Calculations on SiHCl3(ads) → SiHCl2(ads) + Cl(ads) on acac-precovered (1.9 nm⁻²) Ni/Si-terminated NiSi(111) (1.54 nm² cell, acac: acetylacetonate) with optB88-vdW//rev-vdW-DF2 (remark: the same calculation in rev-vdW-DF2 missed its lab check on clean surfaces' barriers; the path may rise further; only an estimate, as no saddle converged) yield an intrinsic activation energy of the surface step, from the adsorbed reactant of 0.51 eV, a reverse activation energy relative to the separately adsorbed products of 1.66 eV and a transition-state energy referenced to the vapor-phase reactant of -0.13 eV.
Calculations on the surface reaction SiCl3F_ads → SiCl3_ads + F_ads on CoSi2(110), Co/Si termination with rev-vdW-DF2 (remark: this method missed its lab check; the path may rise further; only an estimate, as no saddle converged) yield an intrinsic activation energy of the surface step, from the adsorbed reactant of 0.70 eV and a transition-state energy referenced to the vapor-phase reactant of 0.30 eV.
Calculations on CH3CH2CH2CH* dissociation to CH3CH2CH2C* + H* at the (100) surface of iridium with r2SCAN+rVV10//rev-vdW-DF2 (remark: the same calculation in rev-vdW-DF2 missed its lab check) yield an intrinsic activation energy of the surface step, from the adsorbed reactant of 0.10 eV.
Calculations on the reaction CuI* → Cu* + I* on Al-terminated θ-CuAl2(001) precovered with 6.2 C2H5 per nm² (1.46 nm² cell) with rev-vdW-DF2 (remark: this method missed its lab check on clean surfaces' barriers; the surface itself rearranges; the layer rearranges into a higher form than its reference, and a lower one may exist; the layer has a lower arrangement that the search missed; the barrier may be too high, as the path starts above the reactants' lowest state; the saddle has no imaginary mode on a rigid slab) yield an intrinsic activation energy of the surface step, from the adsorbed reactant of 0.68 eV.
With rev-vdW-DF2, we obtain for the decomposition of surface-bound CH3OH to surface-bound CH2OH and H on Mo(321) with 1.2 coadsorbed C6H6 per nm² (simulation cell of 1.67 nm² in the surface plane) (remark: this method missed its lab check on clean surfaces' barriers) an intrinsic activation energy of the surface step, from the adsorbed reactant of 0.64 eV and a reverse activation energy relative to the separately adsorbed products of 1.26 eV.
With RPBE//rev-vdW-DF2, we obtain for Rh(c-CH2CH2CHCHCH2CHCHCH)* → Rh* + c-CH2CH2CHCHCH2CHCHCH* on Rh(100) (remark: DFT didn't follow the whole path) an intrinsic activation energy of the surface step, from the adsorbed reactant of 1.27 eV.
With r2SCAN+rVV10//rev-vdW-DF2, we obtain for the reaction Si3H8* → SiH3SiH2* + SiH3* on Co/Si-terminated CoSi(100) precovered with 1.9 (EtCp) per nm² (simulation cell of 1.56 nm² in the surface plane) (remark: the same calculation in rev-vdW-DF2 missed its lab check on clean surfaces' barriers; it may split as it lands; the slab's lower magnetic state isn't used) an intrinsic activation energy of the surface step, from the adsorbed reactant of 0.52 eV.
Calculations on the reaction Ru(Me-amd)2(CO)2* → Ru(Me-amd)(CO)2* + Me-amd* on Ru(10-15) precovered with 1.8 Me-amd per nm² (1.69 nm² cell, Me-amd: N,N'-dimethylacetamidinate) with rev-vdW-DF2 (remark: this method missed its lab check on clean surfaces' barriers; the barrier may be far too high, as the path may not begin at the reactant's lowest pose) yield an intrinsic activation energy of the surface step, from the adsorbed reactant of 0.37 eV and a transition-state energy referenced to the vapor-phase reactant of -3.65 eV.
With optB88-vdW//rev-vdW-DF2, we obtain for the reaction Al(N(CH3)2)I* → Al(N(CH3)2)* + I* on Al/Cu-terminated η2-CuAl(001) (axes b < c < a) (remark: the same calculation in rev-vdW-DF2 missed its lab check) an intrinsic activation energy of the surface step, from the adsorbed reactant of 0.41 eV.
With optB88-vdW//rev-vdW-DF2, we obtain for the reaction NiCp(NO)* → Ni(Cp)* + NO* on Al-terminated Ni2Al3(10-11) (remark: the same calculation in rev-vdW-DF2 missed its lab check; it probably has a faster way to split; only an estimate, as no saddle converged; further bonds break past the saddle) an intrinsic activation energy of the surface step, from the adsorbed reactant of 0.36 eV and a transition-state energy referenced to the vapor-phase reactant of -3.11 eV.
Calculations on the reaction SiH3CH3* → CH3* + SiH3* on Ru/Si-terminated CsCl-type RuSi(110) precovered with 7.2 Cl per nm² (simulation cell of 0.97 nm² in the surface plane) with optB88-vdW//rev-vdW-DF2 (remark: the same calculation in rev-vdW-DF2 missed its lab check on clean surfaces' barriers; the layer rearranges into a higher form than its reference, and a lower one may exist; the barrier may be too high, as the path starts above the reactants' lowest state; the surface itself rearranges) yield an intrinsic activation energy of the surface step, from the adsorbed reactant of 1.54 eV.
Calculations on H transfer from adsorbed HN(CH3)2 to the Mo/Si-terminated tetragonal MoSi2(110) surface to give N(CH3)2* and H* with RPBE//rev-vdW-DF2 yield an intrinsic activation energy of the surface step, from the adsorbed reactant of 1.44 eV and a transition-state energy referenced to the vapor-phase reactant of 0.94 eV.
With r2SCAN+rVV10//rev-vdW-DF2, we obtain for the reaction CH2C(O)CHCCH* → CH2C(O)CHCC* + H* on Al/Ru-terminated RuAl(110) (remark: the same calculation in rev-vdW-DF2 missed its lab check; the slab's lower magnetic state isn't used) an intrinsic activation energy of the surface step, from the adsorbed reactant of 0.44 eV.
Calculations on the reaction Ti(N(CH3)2)3(Cp)* → Ti(N(CH3)2)2(Cp)* + N(CH3)2* on Si-terminated C54-TiSi2(111) precovered with 8.8 Si per nm² (simulation cell of 1.82 nm² in the surface plane) with rev-vdW-DF2 (remark: this method missed its lab check on clean surfaces' barriers; the surface itself rearranges; the search may have missed a lower arrangement of the layer) yield an intrinsic activation energy of the surface step, from the adsorbed reactant of 0.58 eV, a transition-state energy referenced to the vapor-phase reactant of -0.90 eV and a ΔETS relative to the clean surface (gas-phase reference for both) of -0.40 eV.
Calculations on the reaction Al(CH3CH(CH2)CH3)2(N(CH3)2)* → Al(CH3CH(CH2)CH3)2* + N(CH3)2* on Al-terminated D023-ZrAl3(110) with r2SCAN+rVV10//rev-vdW-DF2 (remark: the same calculation in rev-vdW-DF2 missed its lab check) yield an intrinsic activation energy of the surface step, from the adsorbed reactant of 0.48 eV and a transition-state energy referenced to the vapor-phase reactant of -1.66 eV.
With rev-vdW-DF2, we obtain for the reaction CH3CH(CH3)NCCH3* → CH3C(CH3)NCCH3* + H* on Al-terminated NiAl(100) (remark: this method missed its lab check) an intrinsic activation energy of the surface step, from the adsorbed reactant of 0.88 eV.
With rev-vdW-DF2, we obtain for hydrogen transfer from SiH3Cl* to the Sc/Si-terminated ScSi(010) surface (c < a < b axis convention) to give SiH2Cl* and H* (remark: this method missed its lab check; a lower path, on which other bonds change too, may exist; it probably has a faster way to split; only an estimate, as no saddle converged) an intrinsic activation energy of the surface step, from the adsorbed reactant of 0.39 eV and a transition-state energy referenced to the vapor-phase reactant of -0.85 eV.
With RPBE//rev-vdW-DF2, we obtain for the reaction MoH2Cp2* → MoH2(Cp)* + (Cp)* on Mo/N-terminated β-Mo2N(001) (remark: an adsorbate's ring lies on the surface, and has nearly left its metal; it probably has a faster way to split) an intrinsic activation energy of the surface step, from the adsorbed reactant of 0.01 eV.
With rev-vdW-DF2, we obtain for the reaction Hf(HN(CH3)2)(N(CH3)2)2(NH2)(Cp)* → Hf(N(CH3)2)2(NH2)(Cp)* + HN(CH3)2* on Hf/N-terminated HfN(100) (remark: this method missed its lab check; only an estimate, as no saddle converged) an intrinsic activation energy of the surface step, from the adsorbed reactant of 0.27 eV.